First-principles data

| Formula | System | Functional | Remark | O-O distance in the transition state (breaking bond) [Å] | Magnitude of the transition state's imaginary frequency (rigid slab) [cm-1] | Net Bader charge on the adsorbate in the transition state [e] | Zero-point correction to the forward barrier [eV] |
|---|---|---|---|---|---|---|---|
| decomposition of surface-bound O₂ to 2 surface-bound oxygen atoms on Rh(211) already carrying 16.9 O per nm² | periodic surface cell of 1.07 square nanometres | rev-vdW-DF2 | the layer has a lower arrangement that the search missed; the surface itself rearranges; may include a further rebuilding of the surface; the layer is metastable | 1.75 | 475 | -0.96 | -0.06 |
| decomposition of surface-bound O₂ to 2 surface-bound oxygen atoms on Ir(111) already carrying 9.7 O per nm² | periodic surface cell of 1.03 square nanometres | rev-vdW-DF2 | the barrier may be too high, as the path starts above the reactants' lowest state; the layer rearranges into a higher form than its reference, and a lower one may exist; the search may have missed a lower arrangement of the layer | 1.70 | 396 | -0.87 | -0.03 |